Simulation summary

Compound  Symmetry  Theory  Remark  Onset of direct absorption at 1 per μm [eV]  Computed onset above band gap [eV]  Onset of direct absorption at 10 per μm [eV]  Direct absorption at 589 nm [per μm]  Efficiency of an ideal solar cell 0.5 μm thick by direct absorption [%]
C12H8IN3  P-1  r2SCAN+rVV10 shifted to the HSE06 gap  -  3.84  0.08  4.11  0.00  0.2
C4H10N4O2  P-1  r2SCAN+rVV10 shifted to the HSE06 gap  -  6.84  0.46  6.94  0.00  0.0
Pb2(CN2)Br2  C2/m  r2SCAN shifted to the HSE06 gap + SOC  -  3.00  0.27  3.34  0.00  4.7
Ca2IO6Rb  Pnnm  r2SCAN shifted to the HSE06 gap  -  5.39  0.70  5.92  0.00  0.0
K2Ti2O5  C2/m  r2SCAN shifted to the HSE06 gap  -  5.10  0.05  5.46  0.00  0.0
O4SiZr  I41/amd  r2SCAN shifted to the HSE06 gap  -  6.77  0.32  6.87  0.00  0.0
tetragonal double perovskite Ba2HoO6Ta  -  r2SCAN shifted to the HSE06 gap  4f levels left out  5.25  0.19  5.54  0.00  0.0
B2Li2S5  Cmcm  r2SCAN shifted to the HSE06 gap  -  3.62  0.20  4.20  0.00  0.8
BeBr5RbSr  C2/c  r2SCAN+rVV10 shifted to the HSE06 gap  -  5.85  0.14  6.51  0.00  0.0
CeCl8CsSn2  P-1  r2SCAN+U shifted to the HSE06 gap  -  5.37  1.15  6.22  0.00  0.0
Sc2WO6  P42/mnm  r2SCAN shifted to the HSE06 gap  -  4.41  0.46  4.51  0.00  0.0
NbBr2F2  Immm  r2SCAN+rVV10 shifted to the HSE06 gap  -  3.46  0.60  3.64  0.00  2.0
RbFe(SeO3)(SeO4)  R-3m  r2SCAN+U shifted to the HSE06 gap  -  3.78  0.11  4.00  0.00  0.4
Cl6In2TlTm  R-3  r2SCAN+rVV10 shifted to the HSE06 gap  4f levels left out  3.77  0.13  4.25  0.00  0.4
CdClHS  Pmn21  r2SCAN shifted to the HSE06 gap  -  3.21  0.30  4.65  0.00  2.7
C6H16Ag2Cl4N2  P21/c  r2SCAN+rVV10 shifted to the HSE06 gap  -  4.61  0.14  4.96  0.00  0.0
BaCu(PO4)F  P212121  r2SCAN shifted to the HSE06 gap  -  3.99  0.03  5.16  0.00  0.0
C12H10Br2Te  I41  r2SCAN+rVV10 shifted to the HSE06 gap  -  3.74  0.16  3.74  0.00  0.4
CNa2O7PTl  P21/m  r2SCAN shifted to the HSE06 gap  -  4.31  1.34  4.91  0.00  0.7
BiCK2O7P  P21/m  r2SCAN shifted to the HSE06 gap  -  5.36  0.06  5.39  0.00  0.0
CsO8SmW2  P-3m1  r2SCAN shifted to the HSE06 gap  4f levels left out  6.25  0.10  6.47  0.00  0.0
F5GaIn2  I4mm  r2SCAN+rVV10 shifted to the HSE06 gap  -  3.69  0.34  3.84  0.00  0.7
F5NiSb  P-1  r2SCAN+U shifted to the HSE06 gap  -  5.46  0.10  6.14  0.00  0.0
C12H32O22Yb2  P-1  r2SCAN+rVV10 shifted to the HSE06 gap  -  4.90  0.00  9.89  0.00  0.0
CuF6GaRb  C2  r2SCAN shifted to the HSE06 gap  -  4.77  0.04  7.54  0.00  0.0
scheelite-type ErNaO8W2  I-4  r2SCAN shifted to the HSE06 gap  4f levels left out  5.41  0.06  5.81  0.00  0.0
Br6CeMgTl  P-31c  r2SCAN+U shifted to the HSE06 gap  -  5.59  1.08  6.88  0.00  0.0
Ca2InO6Sb  C2/m  r2SCAN shifted to the HSE06 gap  -  4.19  0.33  4.89  0.00  0.0
NaGaS3  P21  r2SCAN shifted to the HSE06 gap  -  3.29  0.34  3.53  0.00  2.0
CaMg30CoO32  P4/mmm  r2SCAN+U shifted to the HSE06 gap  -  6.14  1.50  7.00  0.00  0.0
Li2O6PtTe  Pnn2  r2SCAN shifted to the HSE06 gap  -  3.76  0.27  4.12  0.00  0.7
Cl8Ga3Tl  C2/m  r2SCAN+rVV10 shifted to the HSE06 gap  -  4.90  0.09  5.39  0.00  0.0